Computed values

Crystal	Space group	Theory	Optical absorption per unit volume of a small spherical particle in water between 400 and 700 nm [μm²/μm³]	Optical absorption per unit volume of a small spherical particle in water between 700 and 1350 nm [μm²/μm³]
BiInO4	Cmmm	r²SCAN	7.6	2.7